1. Ti(0001) on VB(101) (CrB structure): r2SCAN+rVV10 spacing 1.63 Å
2. Fe(110) on BeO(10−10): r2SCAN+rVV10 spacing 2.16 Å
3. Cu(001) on ZrC(110): r2SCAN+rVV10 spacing 1.85 Å
4. Ta(110) on rutile-structured TiO<sub>2</sub>(110): r2SCAN+rVV10 spacing 1.32 Å